CaHBr (001) on top of Sr2Nb2O7 (010); r2SCAN+rVV10; work of separation (WoS) 0.371 J/m^2; shortest film–substrate distance 3.20 Å; interfacial dipole shift 0.275 eV
CaO (100) on top of BAs (100); r2SCAN+rVV10; work of separation (WoS) 1.59 J/m^2; shortest film–substrate distance 1.48 Å; interfacial dipole shift -3.34 eV
Ru (0001) on top of tetragonal BaTiO3 (110); r2SCAN+rVV10 (remark: this method failed a lab check: work of separation); work of separation (WoS) 1.39 J/m^2
ZnSe (110) on top of SiSe2 (010); r2SCAN+rVV10; work of separation (WoS) 0.151 J/m^2; shortest film–substrate distance 3.56 Å; interfacial dipole shift 0.0835 eV
hexagonal BN (0001) on top of Ba2PdF6 (111); r2SCAN+rVV10; work of separation (WoS) 0.229 J/m^2; shortest film–substrate distance 1.58 Å; interfacial dipole shift 0.0117 eV
Na (111) on top of K3Sb (0001); r2SCAN+rVV10 (remark: this method failed a lab check: work of separation); work of separation (WoS) 0.484 J/m^2
Pnma P2O5(100) on P43212 ZnP2(001); r2SCAN+rVV10; work of separation (WoS) 0.161 J/m^2; shortest film–substrate distance 2.23 Å; interfacial dipole shift -0.265 eV
body-centered cubic W (100) on top of ZrRu (100), coincidence cell 4; r2SCAN+rVV10; work of separation (WoS) 6.65 J/m^2; shortest film–substrate distance 2.77 Å; Φ(film) − Φ(substrate) 0.0814 eV
CaB2O4 (101) on top of BaS (100); r2SCAN+rVV10; work of separation (WoS) 0.406 J/m^2; shortest film–substrate distance 2.12 Å; interfacial dipole shift 0.739 eV
hexagonal BN (0001) on top of ThS2 (001); r2SCAN+rVV10; work of separation (WoS) 0.413 J/m^2; shortest film–substrate distance 3.15 Å; interfacial dipole shift -0.792 eV
BaZrO3 (100) on top of orthorhombic SrZrO3 (010); r2SCAN+rVV10; work of separation (WoS) 2.82 J/m^2; shortest film–substrate distance 2.08 Å; interfacial dipole shift 1.38 eV
AlAs (110) on top of Ga2AsP (100) [zincblende (110)]; r2SCAN+rVV10; work of separation (WoS) 2.04 J/m^2; shortest film–substrate distance 2.37 Å; interfacial dipole shift -0.106 eV